| Crystal | Symmetry | Case | Theory | Remark | Result |
|---|---|---|---|---|---|
| Fr2AsOF5 | I4mm | - | PBEsol | - | elastic constant C33 24.17 GPa; elastic constant C44 5.86 GPa; Poisson's ratio (Hill average) 0.348; longitudinal speed of sound in a polycrystal 2.113 km/s; transverse speed of sound in a polycrystal 1.020 km/s; elastic Debye temperature 122.8 K |
| tetragonal Y2La9Ca | P4/mmm, #123 | - | r²SCAN+SOC | - | density of states within about 0.4 eV of the Fermi level 1.469 states/eV per atom |
| orthorhombic Pt8Cr2V | Immm, #71 | (001) slab, film thickness 5.8 Å | r²SCAN+rVV10 | - | density of states within about 0.2 eV of the Fermi level 0.741 states/eV per atom; spin polarisation near the Fermi level 48.47 %; largest spin moment on one atom 3.391 μB |
| trigonal discandium carbide (Sc2C) | P-3m1, #164 | - | r²SCAN-L | - | density of states within about 0.4 eV of the Fermi level 0.798 states/eV per atom |
| VW2Si6 | I4/mmm | - | PET-MAD-S 1.6 (machine-learned potential) | - | formation energy -0.35 eV per atom |
| orthorhombic Rb3CsF8 | Immm, #71 | - | HSE06 | - | energy of mixing from CsF2 and RbF2 in the I4/mmm structure 4.985 meV/atom |
| Ag4Cu | Pmmm | (110) surface, 6.8 Å film | PBEsol | doubtful | density of states within about 0.2 eV of the Fermi level 0.346 states/eV per atom |
| hexagonal Rh3ZrGe2 | P63/mmc, #194 | point defect O_i^0, 36-atom supercell, referenced to the pure elements | PBEsol | - | formation energy -1.44 eV |
| tetragonal InPdMg5 | P4/mmm, #123 | - | r²SCAN+SOC | - | density of states within about 0.4 eV of the Fermi level 0.326 states/eV per atom |
| Pt3Au2Cu4 | C2/m | (001) surface, 15.6 Å film | PBEsol | - | density of states within about 0.2 eV of the Fermi level 0.523 states/eV per atom |
| orthorhombic AuCsS | Cmcm, #63 | - | HSE06 | - | calculated widest gap near the Fermi level 2.764 eV; calculated gap between filled and empty levels 2.764 eV |
| NbCo4Ag | F-43m | neutral Co-on-Ag antisite, 24-atom cell | PBEsol+DMFT | - | largest lasting moment of a d shell in the paramagnet 1.474 μB; largest instantaneous moment of a d shell 1.822 μB |